Calculated properties

r2SCAN+rVV10 gives a film of Ia-3 Lu2O3(110) on Fm-3m Ag(110) (remark: this method missed its lab check) an optical dielectric constant of the film along the surface normal of 3.93. r2SCAN+rVV10 gives Ni(111) on KTaO3(110) (cubic perovskite structure) an interfacial spacing d of 1.44 Å. r2SCAN+rVV10 with HSE06 band edges gives Fm-3m HfO2(111) on Fm-3m SrF2(111) a barrier height for holes going from the film to the substrate of 2.62 eV and a barrier height for electrons going from the substrate to the film of -1.02 eV. DFT (r2SCAN) gives TaPt2 on diamond(111) an interface energy E_int of 3.50 J m⁻². r2SCAN+rVV10 with HSE06 band edges predicts that I-42d ZnSnP2(110) covered by P6_3/mmc Pt2Si3(0001) (remark: this method failed a lab check: a barrier's change between two metals on one substrate) has a Schottky barrier height for electrons of 1.07 eV and a Schottky barrier height for holes of 0.65 eV. r2SCAN+rVV10 with HSE06 band edges gives the Cu(100)/monolayer α-In2Se3 (tetrahedral In down) junction (remark: this method failed a lab check: a barrier's change between two contacts, against spectra) a Schottky barrier height for electrons of 0.252 eV and a Schottky barrier height for holes of 1.286 eV. r2SCAN+rVV10 with HSE06 band edges predicts that Fd-3m Si(100) covered by Fm-3m KI(100) has a barrier height for holes going from the film to the substrate of -1.63 eV and a barrier height for electrons going from the substrate to the film of 1.96 eV. a dielectric-dependent hybrid + spin-orbit coupling gives AgTaO3/PbTi0.75Zr0.25O3 (substrate: SrTiO3(001)) a barrier height for holes going from the first layer to the second layer of -0.577 eV, a theoretical energy gap of the first layer of 3.285 eV and a theoretical energy gap of the second layer of 2.437 eV.